low-density amorphous InGaZnO4 (5.24 g/cm³), O atom (bonded to 1 In and 2 Ga; to 2 In and 2 Ga without the defect; 3.15 Å from the defect) at an O vacancy (charge +2; the missing O was bonded to 2 In and 2 Zn; nearest metals Zn at 2.3 Å, In at 2.5 Å, Zn at 3.1 Å, Ga at 3.3 Å and In at 3.3 Å) / LAK on r2SCAN geometries (remark: such values missed their lab check; a learned potential made the glass) / quadrupole coupling C_Q of ¹⁷O: 2.81 MHz
amorphous In-Ga oxide (In:Ga = 1:1), O atom (bonded to 3 In and 1 Ga at 1.85 to 2.49 Å), defect-free, quenched sample 3 / DFT-r2SCAN (remark: such values missed their lab check; a learned potential made the glass) / quadrupole coupling C_Q of ¹⁷O: -3.45 MHz / field-gradient asymmetry η: 0.67